DFT results

Sr2InAlO5 (strontium indium aluminum oxide) (Cmc2_1, No. 36) by r2SCAN meta-GGA => average Sr vibrational frequency ω_av 146 cm-1, average In vibrational frequency ω_av 172 cm-1, average Al vibrational frequency ω_av 439 cm-1, average O vibrational frequency ω_av 407 cm-1
Ba2CuWO6 (barium copper tungsten oxide) (I4/mmm, No. 139) by r2SCAN meta-GGA => average Ba vibrational frequency ω_av 107 cm-1, average Cu vibrational frequency ω_av 194 cm-1, average W vibrational frequency ω_av 192 cm-1, average O vibrational frequency ω_av 403 cm-1
SrMo2O4(AsO4)2 (P2_1/c, No. 14) by r2SCAN meta-GGA => average Sr vibrational frequency ω_av 96 cm-1, average Mo vibrational frequency ω_av 273 cm-1, average As vibrational frequency ω_av 330 cm-1, average O vibrational frequency ω_av 465 cm-1
Ba2SrO3 (Immm) by r2SCAN meta-GGA => average Ba vibrational frequency ω_av 98 cm-1, average Sr vibrational frequency ω_av 129 cm-1, average O vibrational frequency ω_av 248 cm-1
intermetallic Ru2VGa (Fm-3m, No. 225) by r2SCAN meta-GGA => average Ru vibrational frequency ω_av 193 cm-1, average V vibrational frequency ω_av 222 cm-1, average Ga vibrational frequency ω_av 202 cm-1
ZnAl2O4 spinel (Fd-3m) by r2SCAN meta-GGA => average Zn vibrational frequency ω_av 206 cm-1, average Al vibrational frequency ω_av 432 cm-1, average O vibrational frequency ω_av 525 cm-1
RbScO2 (R-3m) by r2SCAN meta-GGA => average Rb vibrational frequency ω_av 115 cm-1, average Sc vibrational frequency ω_av 267 cm-1, average O vibrational frequency ω_av 377 cm-1
NdP5 (P21/m) by r2SCAN meta-GGA => average Nd vibrational frequency ω_av 110 cm-1, average P vibrational frequency ω_av 297 cm-1
PbC4NH5S2 (P-1, No. 2) by r2SCAN+rVV10 => average N vibrational frequency ω_av 591 cm-1, average H vibrational frequency ω_av 1702 cm-1, average Pb vibrational frequency ω_av 67 cm-1, average C vibrational frequency ω_av 820 cm-1, average S vibrational frequency ω_av 265 cm-1
Al2Se2S (Imm2, No. 44) by r2SCAN+rVV10 => average Al vibrational frequency ω_av 318 cm-1, average Se vibrational frequency ω_av 153 cm-1, average S vibrational frequency ω_av 240 cm-1
Ta2Ir2GaSb (tantalum iridium gallium antimonide) (I-42d, No. 122) by r2SCAN meta-GGA => average Ta vibrational frequency ω_av 150 cm-1, average Ir vibrational frequency ω_av 149 cm-1, average Ga vibrational frequency ω_av 177 cm-1, average Sb vibrational frequency ω_av 174 cm-1
Sn3W(PO4)6 (R3, No. 146) by r2SCAN meta-GGA => average Sn vibrational frequency ω_av 216 cm-1, average W vibrational frequency ω_av 215 cm-1, average P vibrational frequency ω_av 653 cm-1, average O vibrational frequency ω_av 521 cm-1
Cs3(B12H12)Cl (R-3m) by r2SCAN meta-GGA => average Cs vibrational frequency ω_av 51 cm-1, average B vibrational frequency ω_av 721 cm-1, average H vibrational frequency ω_av 1380 cm-1, average Cl vibrational frequency ω_av 94 cm-1
Cs3Ti2Br9 (cesium titanium bromide) (Cmc2_1, No. 36) by r2SCAN+U+rVV10 => average Cs vibrational frequency ω_av 51 cm-1, average Ti vibrational frequency ω_av 211 cm-1, average Br vibrational frequency ω_av 99 cm-1
Ti2ZnN MAX phase by r2SCAN meta-GGA => average Ti vibrational frequency ω_av 275 cm-1, average Zn vibrational frequency ω_av 122 cm-1, average N vibrational frequency ω_av 553 cm-1
BaZnCl4 (Pbcn) by r2SCAN+rVV10 => average Ba vibrational frequency ω_av 83 cm-1, average Zn vibrational frequency ω_av 152 cm-1, average Cl vibrational frequency ω_av 158 cm-1
Mn7SiO12 (I41/acd) by r2SCAN+U => average Mn vibrational frequency ω_av 257 cm-1, average Si vibrational frequency ω_av 595 cm-1, average O vibrational frequency ω_av 447 cm-1
Hg2SnSiAs4 (I-4, No. 82) by r2SCAN+rVV10 => phonon band centre 158 cm-1, Debye temperature from the mean phonon frequency 303 K, width of the largest phonon bandgap 120 cm-1, zero-point energy 29.4 meV atom⁻¹, isochoric specific heat capacity (298 K) 0.220 J g⁻¹ K⁻¹
HgCd3Te4 (mercury cadmium telluride) (P-43m, No. 215) by r2SCAN+rVV10 => average Hg vibrational frequency ω_av 59 cm-1, average Cd vibrational frequency ω_av 95 cm-1, average Te vibrational frequency ω_av 108 cm-1
BaLa2PdO5 (P4/mbm) by r2SCAN meta-GGA => average Ba vibrational frequency ω_av 82 cm-1, average La vibrational frequency ω_av 141 cm-1, average Pd vibrational frequency ω_av 204 cm-1, average O vibrational frequency ω_av 348 cm-1
Sr2MgIrO6 (I4/m) by r2SCAN meta-GGA => average Sr vibrational frequency ω_av 124 cm-1, average Mg vibrational frequency ω_av 339 cm-1, average Ir vibrational frequency ω_av 209 cm-1, average O vibrational frequency ω_av 415 cm-1
SrRu2O8 (strontium ruthenium oxide) (R-3, No. 148) by r2SCAN meta-GGA => average Sr vibrational frequency ω_av 111 cm-1, average Ru vibrational frequency ω_av 254 cm-1, average O vibrational frequency ω_av 385 cm-1
AuOCl (R-3) by r2SCAN meta-GGA => average Au vibrational frequency ω_av 145 cm-1, average O vibrational frequency ω_av 501 cm-1, average Cl vibrational frequency ω_av 184 cm-1
Sr4N2HBr (R-3m) by r2SCAN meta-GGA => average Sr vibrational frequency ω_av 129 cm-1, average N vibrational frequency ω_av 320 cm-1, average H vibrational frequency ω_av 595 cm-1, average Br vibrational frequency ω_av 99 cm-1